[DD-PBE0 on HSE06 geometries] 4H-carborundum, pair made of a substitutional Cl impurity at the C site and a vacancy on the Si sublattice (Cl_C–V_Si), 4H polytype, charge +1, spin 1, on the hexagonal site of Si and the quasi-cubic site of C, about Cs symmetry (remark: such values missed their lab check; not corrected for spin contamination): electron spin dipole-dipole part of the fine-structure parameter D = 1763 MHz, spin-spin ZFS parameter abs(E_SS) = 266 MHz